Calculated properties

Task: estimate the HSE06 hybrid DFT result for the (010) surface of RbNa2H3 (Immm) (9.5 Å film).
Answer: calculated energy gap 4.0 eV

Task: estimate the DFT-LDA result for substitutional Ag on the Ru site (AgRu) (site 3 of 5) in Ru3Rh (No. 187) (11.1% Ag doping).
Answer: D(E) averaged from about 0.4 eV below to about 0.4 eV above EF 0.959 states/eV per atom

Q: What does HSE06 hybrid DFT give for Ti8C2N3 (No. 12) (remark: doubtful: it includes the strain energy of another functional's geometry)?
A: The formation energy from the elements is -1.3 eV/atom.

Q: What does r2SCAN meta-GGA give for the (311) Ni2B surface (No. 225) (film thickness 8.7 Å)?
A: The D(E) averaged from about 0.2 eV below to about 0.2 eV above EF is 0.403 states/eV per atom.

Task: estimate the DFT (PBEsol) result for a (100) thin film of BaAl2S4 (≈8-Å-thick layer with the outermost S substituted by Se, indices in the ordered crystal's lattice basis).
Answer: electron affinity χ 2.9 eV

Q: What does DFT-LDA give for Sc3P (No. 62)?
A: The D(E) averaged from about 0.4 eV below to about 0.4 eV above EF is 1.146 states/eV per atom.

Task: estimate the DFT (PBEsol) result for the (100) CoAu8 surface (No. 139) (film thickness 13.0 Å) (remark: not the ground state).
Answer: work function 5.1 eV

Task: estimate the DFT (PBEsol) result for substitutional Fe on the Pt site (Fe_Pt) (site 3 of 3) in NbV4Pt5 (No. 123) (20% Fe doping).
Answer: D(E) averaged from about 0.4 eV below to about 0.4 eV above EF 0.926 states/eV per atom

Q: What does PBEsol+DMFT give for gamma′-Ni3Al (No. 221)?
A: The largest persistent d-electron local moment in the paramagnet is 0.149 Bohr magnetons, the largest instantaneous d-electron local moment is 0.998 Bohr magnetons and the quasiparticle mass enhancement factor m*/mb is 1.632.

Q: What does PET-OMAD-S (machine-learned potential) give for neutral interstitial C (C_i) in La2Pd5P2 (No. 123) (36 atoms per supercell, pure elements as reference)?
A: The formation enthalpy is 1.5 eV.

Q: What does DFT (PBEsol) give for Zr2B (No. 12)?
A: The D(E) averaged from about 0.4 eV below to about 0.4 eV above EF is 0.739 states/eV per atom, the Hill shear modulus is 71.65 GPa, the modulus of elasticity (Hill average) is 181.7 GPa, the Poisson's ratio from the Hill-averaged bulk and shear moduli is 0.268, the longitudinal sound velocity vl (polycrystalline) is 5.883 km s⁻¹ and the shear sound speed (polycrystalline) is 3.311 km s⁻¹.

Task: estimate the vdW-DF2 result for the (110) Sr2PtH6 surface (No. 64) (film thickness 5.1 Å) (remark: doubtful: it includes the strain energy of another functional's geometry).
Answer: surface energy per unit area 0.6 J m⁻²